DFT results

| Crystal | Symmetry | Functional | Elastic Debye temperature [K] |
|---|---|---|---|
| Ti5Ga | No. 65 | HSE06 | 446.3 |
| ScNiAl2 | No. 63 | r2SCAN | 551.4 |
| WRu2Pd | No. 123 | PBEsol | 483.7 |
| Ti3Ga5 | No. 47 | HSE06 | 460.9 |
| BaPtAl2 | No. 160 | PBEsol | 240.0 |
| InSi3C3N | No. 6 | PET-OMat-S (machine-learned potential) | 799.4 |
| AlTaO4 | No. 13 | PBEsol | 578.9 |
| Ti2TaAl5 | Pmmm | PBEsol | 525.4 |